compound, system, method, isotropic ¹³C hyperfine coupling a [MHz], axial ¹³C hyperfine coupling b (A∥ = a + 2b) [MHz], net spin on the atom (in its Voronoi cell) [electrons], net s spin on the atom (in its PAW sphere) [electrons], net p spin on the atom (in its PAW sphere) [electrons]
diamond (C), "pair made of substitutional S and a H interstitial defect (S_C–H_i), charge 0, spin 1/2, about Cs symmetry, nucleus: C with 4 C at 1.54 to 1.57 Å, 2.8 Å from the atom with the most spin", HSE06, 18.4, 0.59, 0.011, 0.002, -0.002